Calculated properties

low-density amorphous InGaZnO4 (4.75 g/cm³), Zn atom (bonded to 4 O; 3.19 Å from the defect) at interstitial H (charge -1; as a hydroxyl; nearest metals In at 2.5 Å, Zn at 2.5 Å, In at 2.8 Å, Ga at 2.9 Å and In at 3.0 Å) / HSE06 on r2SCAN geometries (remark: such values missed their lab check; a learned potential made the glass; metals trap two of the electrons, and in HSE06 such forms are almost never as stable as charge +1; the sign means little, as η is near 1) / ⁶⁷Zn quadrupolar coupling constant C_Q -18.4 MHz